First-principles data

Within r2SCAN on r2SCAN+rVV10 geometries, O-substituted 2H-WSe2 (P63/mmc, 6.25% of the Se sublattice, 2.0×10²¹ dopants/cm³) (layered crystal in bulk form, neutral dopant superlattice, r2SCAN+rVV10 cell parameters of the undoped host, SOC excluded) (remark: not checked against measurements) is found to have a change in energy on doping of the fourth-lowest level of the split conduction band edge of 0.271 eV and a percentage spectral weight of the fourth-lowest split CBM level of 19 %. 4H-SiC (P63mc) doped with oxygen to 3.0×10²¹ cm⁻³ (6.25% of the carbon sites) (periodic array of neutral dopants, hexagonal site beside 4 Si, at the undoped r2SCAN lattice, site symmetry m, no SOC) was studied in r²SCAN (remark: not checked against measurements; the structure may be peculiar to so small a cell; another form is close in energy, and other methods may prefer it; the conduction band edge is ill-defined), where its change in energy on doping of the fourth-lowest level of the split conduction band edge equals 0.468 eV, its percentage spectral weight of the fourth-lowest split CBM level equals 9 %, its shift on doping of the fifth-lowest level into which the conduction band edge splits equals 0.562 eV and its spectral weight of the fifth-lowest level into which the conduction band edge splits equals 10 %.